{"formula": "Al4PAsSb2", "sg": "Cm", "xc": "PBEsol", "hole mass (harmonic mean over directions) [m_e]": 0.222}
{"formula": "Pb2Zn3S5", "sg": "R3m", "xc": "HSE06", "calculated band gap [eV]": 1.45}
{"formula": "YZr2Au4Zn", "sg": "R-3m", "xc": "MACE-MPA-0 (machine-learned potential)", "bulk modulus [GPa]": 66}
{"formula": "Mg3Zn2STe4", "sg": "R3m", "xc": "PET-OMAD-S (machine-learned potential)", "elastic constant C44 [GPa]": 11.75, "Poisson's ratio (Hill average)": 0.348, "longitudinal speed of sound in a polycrystal [km/s]": 3.743, "transverse speed of sound in a polycrystal [km/s]": 1.808, "elastic Debye temperature [K]": 196.9}
{"formula": "Mn2Ge", "sg": "P6_3/mmc", "case": "+2.25% (0001) biaxial strain", "xc": "optPBE-vdW", "calculated band gap [eV]": 0.00}
{"formula": "As4S3Te3", "case": "two-dimensional (2D) nanosheet, in-plane εxx = εyy = +3%", "xc": "PBEsol", "remark": "doubtful", "electron affinity [eV]": 5.38}
{"formula": "Ag7Ga", "sg": "Fmmm", "xc": "HSE06", "calculated band gap [eV]": 0.00}
{"formula": "AgGe2Te3", "sg": "C2/m", "case": "Immm order", "xc": "MACE-MPA-0 (machine-learned potential)", "volume [Å³/atom]": 26.4}
{"formula": "ZrHfSe2Te2", "sg": "P2/m", "xc": "rVV10", "formation energy [eV/atom]": -1.04}
{"formula": "Ba4PtPd", "sg": "C2/m", "xc": "HSE06", "formation energy [eV/atom]": -0.62}
{"formula": "Cu3Mo13", "sg": "Amm2", "xc": "r2SCAN", "volume [Å³/atom]": 15.0}
{"formula": "TlInMnSnI6", "sg": "R3", "xc": "PBEsol", "volume [Å³/atom]": 38.7}
{"formula": "RbPbBr3 (rubidium lead bromide)", "sg": "R-3c", "xc": "DD-RSH-CAM", "calculated band gap [eV]": 3.68}
{"formula": "Ga2GeN", "sg": "P63/mmc", "xc": "r2SCAN", "lattice constant a [Å]": 3.166, "lattice constant c [Å]": 12.78, "density [g/cm³]": 6.767, "mean distance to the nearest neighbour [Å]": 2.317, "shortest distance from N to its first shell of neighbours [Å]": 2.188, "longest distance from N to its first shell of neighbours [Å]": 2.188}
{"formula": "Sn2GeSe6", "sg": "R-3", "xc": "r²SCAN+rVV10", "formation energy [eV/atom]": -0.34}
{"formula": "TiSSe", "sg": "I2_12_12_1", "case": "ε_[010] = +1%, uniaxial", "xc": "PET-MAD-S 1.6+D3(BJ) (machine-learned potential)", "volume [Å³/atom]": 26.4}
{"formula": "BaCaMg4Bi4", "sg": "Cmme", "case": "cell parameters taken from BaCaMg4Sb4", "xc": "PBEsol", "density of states within about 0.4 eV of the Fermi level [states/eV per atom]": 0.157}
{"formula": "Sc3Mn2IrSnGe2", "sg": "Amm2", "case": "+4.5% uniaxial strain along [010]", "xc": "MACE-MPA-0 (machine-learned potential)", "energy relative to the unstrained cell [meV/atom]": 8.765, "uniaxial stress, positive in tension [GPa]": 3.546}
{"formula": "Sr3Li2Fe2O5Se2", "sg": "I4/mmm", "xc": "PET-OMat-S (machine-learned potential)", "elastic constant C44 [GPa]": 46.17, "Poisson's ratio (Hill average)": 0.256, "longitudinal speed of sound in a polycrystal [km/s]": 5.316, "transverse speed of sound in a polycrystal [km/s]": 3.045, "elastic Debye temperature [K]": 400.3}
{"formula": "C9H7As3", "sg": "P-1", "case": "at p = 1 GPa", "xc": "MACE-MPA-0+D3(BJ) (machine-learned potential)", "remark": "without LO-TO splitting", "highest zone-center phonon [cm-1]": 3120}
{"formula": "FePt3Ni2", "sg": "P-1", "case": "C2/m atomic arrangement", "xc": "LDA", "calculated band gap [eV]": 0.00}
{"formula": "Pt3SSe3Te2", "sg": "Cm", "xc": "rev-vdW-DF2", "volume [Å³/atom]": 22.6}
{"formula": "LuNiGa5", "sg": "P4/mmm", "xc": "r2SCAN", "density of states within about 0.2 eV of the Fermi level [states/eV per atom]": 0.346, "shear modulus (Hill average) [GPa]": 50.82, "Young's modulus (Hill average) [GPa]": 129.1, "elastic constant C11 [GPa]": 183.9, "elastic constant C12 [GPa]": 32.39, "elastic constant C13 [GPa]": 58.83}
{"formula": "ZnSnCl6", "sg": "R-3", "xc": "DSH", "calculated band gap [eV]": 4.13}
{"formula": "VZnGa", "sg": "P6_3/mmc", "xc": "PET-OMat-S (machine-learned potential)", "volume [Å³/atom]": 14.5}
{"formula": "W5Se8", "sg": "C2/m", "xc": "LDA", "remark": "doubtful: it includes the strain energy of another functional's geometry", "formation energy [eV/atom]": -0.23}
{"formula": "In4Ge4Te3S", "sg": "Pm", "xc": "LDA", "remark": "doubtful: it includes the strain energy of another functional's geometry", "formation energy [eV/atom]": -0.20}
{"formula": "SrTaNO2", "sg": "Ima2", "xc": "vdW-DF2", "remark": "doubtful: it includes the strain energy of another functional's geometry", "formation energy [eV/atom]": -2.78}
{"formula": "RuPd3Ge2Si2", "sg": "P4mm", "case": "(001)-plane biaxial strain: +1.5%, cell clamped out of plane", "xc": "PBEsol", "density of states within about 0.2 eV of the Fermi level [states/eV per atom]": 0.249, "spin polarisation near the Fermi level [%]": 20.36, "largest spin moment on one atom [μB]": 0.478, "energy relative to the unstrained cell [meV/atom]": 6.912, "mean in-plane stress, positive in tension [GPa]": 5.136}
{"formula": "HgGaTe2", "sg": "I4/mcm", "xc": "MS-PBEl", "formation energy [eV/atom]": -0.09}
{"formula": "Ti3TaCo4Al4", "sg": "Pmm2", "xc": "EAM (force field)", "remark": "doubtful: it relaxed to a cell whose proportions differ from the given one's by over 8%", "shear modulus (Hill average) [GPa]": 40.38, "Young's modulus (Hill average) [GPa]": 110.2, "Poisson's ratio (Hill average)": 0.364, "longitudinal speed of sound in a polycrystal [km/s]": 5.533, "transverse speed of sound in a polycrystal [km/s]": 2.555, "elastic Debye temperature [K]": 347.9}
{"formula": "Nb4W2Si3Ge", "sg": "Imma", "xc": "r²SCAN+SOC", "density of states within about 0.4 eV of the Fermi level [states/eV per atom]": 0.553}